Simulation summary

* In$_2$Se in No. 12: GGA-PBEsol smallest interatomic separation 2.772 Å
* PtAu in No. 65, (100) slab, 5.6 Å film: HSE (remark: doubtful: it includes the strain energy of another functional's geometry) specific surface energy 1.79 J m⁻²
* YScCuS$_2$Te$_2$O$_{14}$ in No. 1: r²SCAN volume 12.8 A^3/atom
* ScInMnSe$_3$ in No. 63, mercury incorporated on the indium sublattice (HgIn), 1 in 6: r²SCAN (remark: not the ground state) density of electronic states g(E) within roughly 0.4 eV on either side of the Fermi level 0.110 states/eV per atom, near-E$_F$ spin polarization 94.04 %, total spin moment m$_s$ of the cell 29 Bohr magnetons, highest spin magnetic moment among all atomic sites 4.277 Bohr magnetons
* ScZr4N4 in I4/m: GGA-PBEsol density of electronic states g(E) within roughly 0.2 eV on either side of the Fermi level 0.368 states/eV per atom, VRH shear modulus G 131.7 GPa, VRH-averaged elastic modulus E 326.3 GPa, elastic stiffness coefficient c$_{11}$ 375.6 GPa, elastic stiffness coefficient c$_{12}$ 121.6 GPa, elastic stiffness coefficient c$_{13}$ 106.1 GPa
* Al5As3Sb2 in Cm, Bi substituting for Sb (site 1 of 2), 1 in 6: r²SCAN energy of substitution 0.61 eV
* Co$_2$Ga$_3$Sn in No. 42: GGA-PBEsol formation enthalpy -0.23 eV atom⁻¹
* Ti$_2$NbMoC$_4$ in No. 166: GGA-PBEsol formation enthalpy -0.67 eV atom⁻¹
* CmO$_2$ in No. 225, tantalum incorporated on the Cm sublattice (TaCm), 1 in 8: HSE (remark: doubtful) density of electronic states g(E) within roughly 0.4 eV on either side of the Fermi level 0.132 states/eV per atom, near-E$_F$ spin polarization 100 %
* BaLaAu$_2$Sn$_2$ in No. 164, (11-20) slab, 7.2 Å film: HSE (remark: doubtful: it includes the strain energy of another functional's geometry) specific surface energy 0.87 J m⁻²
* Ti$_{10}$Si$_7$ in No. 162, neutral silicon self-interstitial (Si$_{i}$), 34-atom cell, Si-rich: MACE-MPA-0 (machine-learned potential) formation enthalpy -0.30 eV
* VAu$_8$ in No. 139: MACE-MPA-0 (machine-learned potential) (remark: not the ground state) lowest optical phonon frequency at Γ (imaginary shown as negative) 47.18 cm^-1
* ZrTiSe$_2$Te$_2$ in No. 6: r2SCAN+D3(BJ) volume 26.5 A^3/atom
* TaS2 in R-3m, Sc substituting for Ta, 1 in 8: r2SCAN-L density of electronic states g(E) within roughly 0.4 eV on either side of the Fermi level 0.420 states/eV per atom
* Pb$_3$Sn$_2$Se$_4$Te in No. 160, (11-20) slab, 4.3 Å film: GGA-PBEsol ionization energy 4.76 eV
* CrNiP in No. 62, (001) slab, 10.0 Å film: r²SCAN (remark: not the ground state; doubtful) WF 4.24 eV
* Sr$_2$Ag$_4$SbAs$_3$ in No. 115, neutral strontium monovacancy (VSr), 30-atom cell, from the pure elements: GGA-PBEsol formation enthalpy 3.71 eV
* NpBr$_3$ in No. 176, (0001) slab, 8.7 Å film: PBEsol+SOC highest spin magnetic moment among all atomic sites 3.633 Bohr magnetons, highest atom-resolved orbital moment m$_L$ in absolute value 4.410 Bohr magnetons
* KH$_2$N in No. 18, (010) slab, 10.5 Å film: TASK (remark: doubtful: the result may have an error that comes from the set-up or the analysis) calculated band gap 2.89 eV
* LiFeAl$_2$O$_6$ in No. 12, (010) slab, 4.2 Å film: r2SCAN+rVV10 (remark: not the ground state) calculated band gap 0.99 eV
* Ti$_3$Se$_4$ in No. 176, gallium incorporated on the titanium sublattice (GaTi), 8.33% Ga: HSE density of electronic states g(E) within roughly 0.4 eV on either side of the Fermi level 0.346 states/eV per atom
* Sc$_4$AsSe$_3$ in No. 139: GGA-PBEsol density of electronic states g(E) within roughly 0.2 eV on either side of the Fermi level 0.483 states/eV per atom
* CuO$_2$Br in No. 166: OFR2 density of electronic states g(E) within roughly 0.2 eV on either side of the Fermi level 0.545 states/eV per atom, avg. Fermi velocity v$_F$ 3.495 10⁵ m/s, near-E$_F$ spin polarization -17.87 %, highest spin magnetic moment among all atomic sites 0.480 Bohr magnetons
* CaLa$_2$Ag$_6$ in No. 191: r2SCAN+D4+SOC calculated band gap 0.00 eV
* LaY$_2$AlC in No. 10, barium incorporated on the lanthanum sublattice (BaLa), 1 in 6: r²SCAN energy of substitution 1.84 eV
* orthorhombic MgSiN$_2$ in No. 33, gold incorporated on the silicon sublattice (AuSi), 12.5% Au: DD-r2SCANH (remark: doubtful) calculated maximum gap around the Fermi energy 2.540 eV; vs experiment: undoped MgSiN2 (Pna21): band gap 5.6 eV (X-ray emission and absorption)
* MnFe$_2$Al in No. 216, neutral iron monovacancy (VFe) (next to 4 Al and 4 Fe), 32-atom cell, from the pure elements: HSE (remark: doubtful: it includes the strain energy of another functional's geometry) formation enthalpy -0.93 eV
* Sr$_2$SnO$_4$ in No. 138, silicon incorporated on the tin sublattice (SiSn), 1 in 4: HSE lattice parameter a 5.552 Å, unit-cell edge length c 12.70 Å, mean dopant–neighbour distance over the 6 closest atoms 1.832 Å, ΔV/V (per-atom volumes) -5.747 %
* Ti$_6$Ta$_2$Mo in No. 147, neutral titanium on the tantalum site (TiTa), 27-atom cell: r2SCAN+SOC density of electronic states g(E) within roughly 0.4 eV on either side of the Fermi level 1.043 states/eV per atom
* MnAg$_3$S$_4$ in No. 121, (100) slab, 14.0 Å film: GGA-PBEsol density of electronic states g(E) within roughly 0.2 eV on either side of the Fermi level 0.255 states/eV per atom, near-E$_F$ spin polarization 90.98 %, highest spin magnetic moment among all atomic sites 2.199 Bohr magnetons
* Sr$_2$Cu$_4$GeAs$_3$ in No. 115, neutral arsenic self-interstitial (As$_{i}$), 30-atom cell, from the pure elements: GGA-PBEsol formation enthalpy 2.93 eV
* YRu$_2$AsP in No. 42: DFT-LDA density of electronic states g(E) within roughly 0.4 eV on either side of the Fermi level 0.397 states/eV per atom